DFT results

Within r2SCAN meta-GGA, Au at the coincidence-type interphase boundary between (111)-oriented Cu and (0001)-oriented, Ta-terminated trigonal Ta2N (solute coverage 1 atom per 0.72 nm², 13:9 coincidence cell, 13.9° rotation, Ta2N strained -1.2% and -1.2%) (remark: not checked against measurements; an idealized interface, with no sites tried inside the Ta2N; the conductor would break within itself first) is found to have a free-surface segregation energy from a substitutional site in bulk Cu (negative if bound) (solute on the Cu fracture surface) of -0.63 eV.
Ge at the Cu(111)‖3C-SiC(111) coincidence interface, SiC being Si-terminated (solute coverage 1 atom per 0.72 nm², 13:9 coincidence cell, 13.9° rotation, SiC strained -1.4% and -1.4%) was studied in r2SCAN meta-GGA (remark: not checked against measurements; an idealized interface, with no sites tried inside the SiC; the conductor would break within itself first), where its free-surface segregation energy from a substitutional site in bulk Cu (negative if bound) (solute on the Cu fracture surface) equals -0.83 eV.
Within r2SCAN meta-GGA, interfacial P at coincident Cu(111)/w-AlN(0001) (Al-terminated) (solute coverage 1 atom per 0.72 nm², 13:9 coincidence cell, 13.9° rotation, AlN strained -2.2% and -2.2%) (remark: not checked against measurements; an idealized interface, with no sites tried inside the AlN; the conductor would break within itself first) is found to have a free-surface segregation energy from a substitutional site in bulk Cu (negative if bound) (solute on the Cu fracture surface) of -1.00 eV.
Within r2SCAN meta-GGA, La at the coincidence interface of Cu(111) with bcc Ta(110) (Γ = 1/0.78 atoms/nm², 14:10 interface supercell, twisted by 10.2°, Ta lattice strained 3.1% and -2.7%) (remark: not checked against measurements; an idealized interface, with no sites tried inside the Ta; the conductor would break within itself first) is found to have a free-surface segregation energy from a substitutional site in bulk Cu (negative if bound) (solute on the Ta fracture surface) of -3.02 eV.